Simulation summary

## Co2 Fe1 Si1 (space group P4/mmm)
r2SCAN with spin–orbit coupling results
m_orb(Co) for M ∥ c: 0.037 Bohr magnetons
m_orb(Fe) for M ∥ c: 0.047 Bohr magnetons
m_orb(Si) for M ∥ c: -0.003 Bohr magnetons
orbital magnetic moment of cobalt with spins along the a axis: 0.040 Bohr magnetons
orbital magnetic moment of iron with spins along the a axis: 0.052 Bohr magnetons

## Cs1 Fe1 O8 Se2 (space group P3̄m1)
r2SCAN with spin–orbit coupling results
orbital magnetic moment of iron with spins along the a axis: 0.014 Bohr magnetons
orbital moment of Fe with magnetisation in the [0.50 1 0.41] direction: 0.014 Bohr magnetons

## ordered Hf₀.₂₅Ti₀.₇₅Mn (space group P4/mmm)
r2SCAN with spin–orbit coupling results
m_orb(Hf) for M ∥ c: -0.050 Bohr magnetons
m_orb(Mn) for M ∥ c: -0.015 Bohr magnetons
orbital magnetic moment of hafnium with spins along the a axis: -0.043 Bohr magnetons
orbital magnetic moment of manganese with spins along the a axis: -0.005 Bohr magnetons

## Fe9 Ta2 Y1 (space group R3̄m)
r2SCAN with spin–orbit coupling results
orbital magnetic moment of yttrium with spins along the a axis: -0.006 Bohr magnetons

## Cd4 Mn1 Se5 (space group I4̄)
r2SCAN with spin–orbit coupling results
m_orb(Mn) for M ∥ c: 0.011 Bohr magnetons
orbital magnetic moment of manganese with spins along the a axis: 0.011 Bohr magnetons

## NiPt9Zn2 (space group P4/mmm)
r2SCAN with spin–orbit coupling results
m_orb(Ni) for M ∥ c: 0.040 Bohr magnetons
orbital magnetic moment of nickel with spins along the a axis: 0.048 Bohr magnetons

## Nb1 Ni14 W1 (space group P4/mmm)
r2SCAN with spin–orbit coupling results
m_orb(W) for M ∥ c: 0.004 Bohr magnetons
orbital magnetic moment of tungsten with spins along the a axis: 0.001 Bohr magnetons

## Ga1 O6 Pd1 Rh1 (space group P4₂nm)
r2SCAN with spin–orbit coupling results
m_orb(Rh) for M ∥ c: 0.043 Bohr magnetons

## Co5 Ni1 Sc6 (space group Cmmm)
r2SCAN with spin–orbit coupling results
Ni orbital moment for magnetization along the b axis: 0.030 Bohr magnetons

## Zr2CrIr2CuAl2 (space group P-4m2)
r2SCAN with spin–orbit coupling results
orbital magnetic moment of aluminum with spins along the a axis: -0.002 Bohr magnetons

## Ni2 Pd3 Pt1 (space group C2/m)
r2SCAN with spin–orbit coupling results
orbital moment of Pt with magnetisation in the [−0.30 0 1] direction: 0.113 Bohr magnetons
Pt orbital moment for magnetization along the b axis: 0.111 Bohr magnetons

## Fe1 Rh2 W1 (space group I4/mmm)
r2SCAN with spin–orbit coupling results
m_orb(W) for M ∥ c: 0.019 Bohr magnetons
m_orb(Rh) for M ∥ c: -0.003 Bohr magnetons
orbital magnetic moment of tungsten with spins along the a axis: 0.005 Bohr magnetons
orbital magnetic moment of rhodium with spins along the a axis: 0.005 Bohr magnetons

## Co2 Cr1 Pd6 (space group Fmmm)
r2SCAN with spin–orbit coupling results
Cr orbital moment for magnetization along the b axis: 0.012 Bohr magnetons
m_orb(Cr) for M ∥ c: 0.022 Bohr magnetons

## Cr1 Pd2 Te6 (space group C2/m)
r2SCAN with spin–orbit coupling results
orbital moment of Cr with magnetisation in the [1 0 0.39] direction: 0.023 Bohr magnetons

## Co1 Mn1 Ru1 Zn1 (space group F4̄3m)
r2SCAN with spin–orbit coupling results
orbital moment μL of Mn with magnetisation parallel to [1 1̄ 1]: 0.020 Bohr magnetons
orbital moment μL of Ru with magnetisation parallel to [1 1̄ 1]: 0.036 Bohr magnetons
orbital moment μL of Mn with magnetisation parallel to [110]: 0.023 Bohr magnetons
orbital moment μL of Ru with magnetisation parallel to [110]: 0.018 Bohr magnetons

## Ni5 Pt6 Sb1 (space group Immm)
r2SCAN with spin–orbit coupling results
orbital magnetic moment of antimony with spins along the a axis: -0.005 Bohr magnetons
m_orb(Sb) for M ∥ c: -0.007 Bohr magnetons

## Ta4FeCu (space group P4/mcc)
r2SCAN with spin–orbit coupling results
orbital magnetic moment of tantalum with spins along the a axis: 0.004 Bohr magnetons

## La4 Mn1 O1 Se6 (space group P6₃mc)
r2SCAN with spin–orbit coupling results
m_orb(Mn) for M ∥ c: 0.016 Bohr magnetons
orbital magnetic moment of manganese with spins along the a axis: 0.014 Bohr magnetons

## Co1 Ni4 Pt3 (space group C2/m)
r2SCAN with spin–orbit coupling results
orbital moment of Co with magnetisation in the [−0.78 0 1] direction: 0.088 Bohr magnetons
orbital moment of Co with magnetisation in the [0.12 0 1] direction: 0.083 Bohr magnetons

## Fe6 Pt5 Rh1 (space group Immm)
r2SCAN with spin–orbit coupling results
Rh orbital moment for magnetization along the b axis: 0.029 Bohr magnetons
orbital magnetic moment of rhodium with spins along the a axis: 0.040 Bohr magnetons

## Co1 Ni2 Se2 (space group Ibam)
r2SCAN with spin–orbit coupling results
m_orb(Ni) for M ∥ c: 0.026 Bohr magnetons
m_orb(Co) for M ∥ c: 0.042 Bohr magnetons
orbital magnetic moment of nickel with spins along the a axis: 0.039 Bohr magnetons
orbital magnetic moment of cobalt with spins along the a axis: 0.025 Bohr magnetons

## Mn1 Ni1 Ru1 Zn1 (space group P4mm)
r2SCAN with spin–orbit coupling results
m_orb(Ru) for M ∥ c: 0.087 Bohr magnetons
orbital magnetic moment of manganese with spins along the a axis: 0.020 Bohr magnetons
orbital magnetic moment of ruthenium with spins along the a axis: 0.054 Bohr magnetons

## Fe9 Nb1 W2 (space group R3̄m)
r2SCAN with spin–orbit coupling results
m_orb(W) for M ∥ c: 0.049 Bohr magnetons
orbital magnetic moment of niobium with spins along the a axis: -0.032 Bohr magnetons
orbital magnetic moment of tungsten with spins along the a axis: 0.058 Bohr magnetons

## Au4 Cu1 Mn1 (space group P4/mmm)
r2SCAN with spin–orbit coupling results
m_orb(Mn) for M ∥ c: 0.011 Bohr magnetons
orbital magnetic moment of manganese with spins along the a axis: -0.007 Bohr magnetons

## Cs4 F12 Fe2 K1 Li1 (space group R3̄m)
r2SCAN with spin–orbit coupling results
m_orb(Fe) for M ∥ c: 0.012 Bohr magnetons
orbital magnetic moment of iron with spins along the a axis: 0.012 Bohr magnetons

## Cs1 Li1 Mn1 Se2 (space group I4̄m2)
r2SCAN with spin–orbit coupling results
m_orb(Mn) for M ∥ c: 0.019 Bohr magnetons
orbital moment μL of Mn with magnetisation parallel to [1 1̄ 0]: 0.015 Bohr magnetons

## Fe1 Ni1 P4 (space group P2/m)
r2SCAN with spin–orbit coupling results
orbital moment of Fe with magnetisation in the [−0.09 0 1] direction: 0.009 Bohr magnetons

## Co3 Y1 Zr2 (space group P4/mmm)
r2SCAN with spin–orbit coupling results
m_orb(Y) for M ∥ c: -0.009 Bohr magnetons
m_orb(Zr) for M ∥ c: -0.013 Bohr magnetons
orbital magnetic moment of yttrium with spins along the a axis: -0.008 Bohr magnetons
orbital magnetic moment of zirconium with spins along the a axis: -0.014 Bohr magnetons

## Al1 Fe1 Mg1 O4 (space group Imma)
r2SCAN with spin–orbit coupling results
orbital magnetic moment of iron with spins along the a axis: 0.016 Bohr magnetons
m_orb(Fe) for M ∥ c: 0.015 Bohr magnetons

## Ca1 Cl6 K2 Mn1 (space group R3̄)
r2SCAN with spin–orbit coupling results
m_orb(Mn) for M ∥ c: 0.004 Bohr magnetons
orbital magnetic moment of manganese with spins along the a axis: 0.004 Bohr magnetons

## Co1 Ir2 (space group Cmcm)
r2SCAN with spin–orbit coupling results
orbital moment of Co with magnetisation in the [1 0.14 0] direction: 0.079 Bohr magnetons

## Cr1 Rh1 Ti2 (space group P4/mmm)
r2SCAN with spin–orbit coupling results
m_orb(Cr) for M ∥ c: -0.002 Bohr magnetons
orbital magnetic moment of chromium with spins along the a axis: -0.005 Bohr magnetons